We ran LDA (VWN) on VPd2Cu (Cmmm, orthorhombic) and found that its calculated band gap Eg is 0.0 eV.

We ran DFT (PBEsol) on the (001) surface of K2NiF4 (I4/mmm) (19.4 Å film) (remark: not the ground state) and found that its largest local magnetic moment (spin contribution) is 1.652 Bohr magnetons.

When Cd2Zn3S2Se3 (Imm2, orthorhombic) is calculated with BEEF-vdW, the reciprocal of the direction-averaged inverse hole effective mass is 0.294 m₀.

When the (100) surface of MnCoNi2 (I4/mmm) (5.2 Å film) is calculated with N12, the electronic DOS in a window of about ±0.2 eV centered on the Fermi energy is 1.310 states/eV per atom, the DOS spin polarization near EF is -23.62 % and the largest local magnetic moment (spin contribution) is 3.556 Bohr magnetons.

When the (110) surface of Ru2Ni2Cu (I4/mmm, tetragonal) (3.7-Å-thick slab) is calculated with DFT (PBEsol), the surface energy is 2.8 J m-2.

We ran hybrid DFT (HSE06) on Au substituting for V in scheelite-type LuVO4 (I41/a) (12.5% Au) (remark: doubtful: the cell's symmetry or starting geometry may have kept it from a lower structure) and found that its unit-cell edge length a is 5.011 angstrom, its lattice parameter c is 11.03 angstrom, its ⟨d⟩ from the doped site to its 4 NNs is 1.919 angstrom and its ΔV/V (per-atom volumes) is 1.482 %.

When the (0001) surface of rhombohedral Po (12.6-Å-thick slab) is calculated with hybrid DFT (HSE06) (remark: doubtful: it includes the strain energy of another functional's geometry), the surface energy is 0.5 J m-2.

When the (100) surface of Co2NiAgAl4 (Cmmm, orthorhombic) (9.1-Å-thick slab) is calculated with DFT (PBEsol), the electronic DOS in a window of about ±0.2 eV centered on the Fermi energy is 0.514 states/eV per atom.